Computed values

Hf2TaS4Te2 (No. 156), point defect Se_Te (next to 3 Ta), 1 in 8 | PET-OMAD-S (machine-learned potential) (remark: doubtful: it includes the strain energy of another functional's geometry) | substitution energy -0.7 eV
Cs2K2OsO4 (010) surface (No. 12), 9.6 Å film | r2SCAN meta-GGA | magnetic moment 0.2 μB/atom
B3 beryllium sulfide, point defect Bi_Be, 12.5% Bi | r2SCAN meta-GGA | lattice constant a 5.105 Å | mean distance from the doped site to its 4 nearest neighbours 2.571 Å | change in volume per atom 14.97 %
Sb2SeTe2 (No. 2), freestanding sheet, 1 layer | MGGAC | ionization potential 5.4 eV